Bi2Po3 in No. 166, 2D form, 3-layer-thick film | HSE06+D3(BJ) | theoretical E_gap: 0.33 eV
Al4C6Hf2Nb in No. 166, Pb replacing Al (Pb_Al) (4-fold site), substitution level 1/16 | DFT-r2SCAN | a-axis lattice constant: 3.301 Å | lattice constant c: 49.01 Å | doped-site bond distance d_avg, averaged over the 4 nearest neighbours: 2.235 Å | volume change per atom: 1.655 %
(10-10)-oriented Au6Ba2Sr surface in No. 191, 7.1 Å thick | DFT-HSE06 | theoretical E_gap: 0.00 eV
θ-Al2O3, Ge replacing O (Ge_O) (site 2 of 3), substitution level 1/36 | DFT-r2SCAN | energy of substitution: 12.63 eV
AgCu3O8Sc4 in No. 44 | AK13 | theoretical E_gap: 2.64 eV
As2CsNaPt in No. 15, neutral vacancy on the Na sublattice (V_Na), 30-atom supercell, referenced to the pure elements | DFT-PBEsol | E_f: 1.23 eV
(010)-oriented MnPt5 surface in No. 65, 11.7 Å thick | DFT-HSE06 | electronic density of states near the Fermi level (within about 0.2 eV): 0.531 states/eV per atom | spin polarization around the Fermi energy: 1.82 % | max. atomic spin moment ms: 4.287 μ_B
AgAlO2 in No. 194 | TPSSh | theoretical largest eigenvalue gap in the neighborhood of the Fermi level: 2.400 eV | theoretical electronic gap between occupied and empty levels: 2.400 eV; vs experimental value: AgAlO2 (β, cristobalite type): band gap 2.95 eV
Al2AsGaN2 in No. 156, Hg replacing Al (Hg_Al) (site 3 of 4), substitution level 1/16 | r2SCAN+D4 | electronic density of states near the Fermi level (within about 0.4 eV): 0.067 states/eV per atom
(110)-oriented CuH2K surface in No. 12, 8.3 Å thick | DFT-HSE06 (remark: doubtful: it includes the strain energy of another functional's geometry) | surface energy per unit area: 0.34 J/m2
AsAuK2S4 in No. 11, neutral Au-on-As antisite defect (Au_As), 32-atom supercell, referenced to the pure elements | r2SCAN+D3(BJ)-ATM (remark: doubtful: it includes the strain energy of another functional's geometry) | E_f: 3.64 eV
O5Ti4 in No. 87 | PBEsol+DMFT | theoretical E_gap: 0.00 eV
Pt8Ti in No. 139, Au replacing Ti (Au_Ti), dopant: Au, 12.5% | DFT-PBEsol | electronic density of states near the Fermi level (within about 0.4 eV): 0.901 states/eV per atom
AgAsCaO4 in No. 63, Si replacing As (Si_As), substitution level 1/4 | optPBE-vdW (remark: doubtful) | total spin magnetic moment of the cell: 0.167 μ_B | max. atomic spin moment ms: 0.038 μ_B
alpha-GeSe, Pt replacing Ge (Pt_Ge), dopant: Pt, 6.25% | DFT-HSE06 | theoretical largest eigenvalue gap in the neighborhood of the Fermi level: 1.183 eV | theoretical electronic gap between occupied and empty levels: 1.183 eV; vs experimental value: undoped GeSe (orthorhombic, Pnma): band gap 1.16 eV
Cu3Ni4Pd in No. 13 | DFT-PBEsol (remark: doubtful: the average over energy may be far from the value at the Fermi level itself, and can even change the other way) | spin polarization around the Fermi energy: -42.90 %
CaPtSn in No. 157, neutral vacancy on the Pt sublattice (V_Pt) (next to 6 Ca and 3 Sn), 27-atom host supercell | DFT-r2SCAN | mean outward displacement of first-shell atoms from the defect site: 0.021 Å | largest displacement of a host atom: 0.058 Å
ordered CdI0.25Br1.75 in No. 6 | HSE06+D3 | D_calc: 5.069 g/cm3 | average nearest-neighbor distance: 2.808 Å | a-axis lattice constant: 7.010 Å | lattice parameter b: 4.061 Å | lattice constant c: 13.28 Å | angle between the a and c axes of the conventional cell: 100.1 °
(100)-oriented F3InMn surface in No. 40, 6.1 Å thick | DFT-HSE06 (remark: not the ground state) | net magnetic moment μ: 1.00 Bohr magnetons per atom
(111)-oriented OSn2Ti6 surface in No. 225, 19.1 Å thick | BEEF-vdW | work function: 4.40 eV
(010)-oriented C3Mg2 surface in No. 12, 11.6 Å thick | DFT-r2SCAN | surface energy per unit area: 0.77 J/m2
(010)-oriented BaF4Mn surface in No. 36, 7.5 Å thick | DFT-r2SCAN (remark: not the ground state) | max. atomic spin moment ms: 4.330 μ_B
Y2Co4GaGe3 in P-4m2, Si substituting for Ga, 1 in 4 | DFT-r2SCAN | a-axis lattice constant: 3.983 Å | lattice constant c: 9.711 Å | doped-site bond distance d_avg, averaged over the 4 nearest neighbours: 2.288 Å | volume change per atom: -0.473 %
Ge3N8Zr3 in No. 44, neutral Li in an interstitial position (Li_i), 28-atom supercell, referenced to the pure elements | rMS-RPBEl (remark: doubtful: it includes the strain energy of another functional's geometry) | E_f: -0.47 eV
FePt3Si4Y2 in No. 21, Lu replacing Y (Lu_Y), substitution level 1/6 | DFT-r2SCAN | electronic density of states near the Fermi level (within about 0.4 eV): 0.374 states/eV per atom
IrSn2 in No. 225, Rh replacing Ir (Rh_Ir), substitution level 1/8 | DFT-PBEsol | electronic density of states near the Fermi level (within about 0.4 eV): 0.439 states/eV per atom
(100)-oriented La2MgO6Si surface in No. 87, 10.7 Å thick | DFT-HSE06 | conduction band minimum below the vacuum level: 1.88 eV
BaPtGa in P213, (001) surface, 13.6 Å film | r2SCAN+rVV10+SOC | electronic density of states near the Fermi level (within about 0.2 eV): 0.528 states/eV per atom
In3Mg2Rh in No. 51, neutral Mg-on-In antisite defect (Mg_In) (8-fold site), 24-atom supercell, referenced to the pure elements | DFT-PBEsol | E_f: 0.24 eV
chalcopyrite AgGaS2 in No. 122, Ti replacing Ag (Ti_Ag), substitution level 1/8 | DFT-r2SCAN (remark: doubtful: two programs disagree under PBEsol) | lattice constant c: 10.55 Å
(100)-oriented MoB-type BW surface, 4.7 Å thick | DFT-HSE06 | theoretical E_gap: 0.00 eV; vs experimental value: bulk BW (I41/amd): band gap 0 eV (a metal, no gap)
CCsF3O in No. 14 | HSE12 | theoretical largest eigenvalue gap in the neighborhood of the Fermi level: 8.283 eV | theoretical electronic gap between occupied and empty levels: 8.283 eV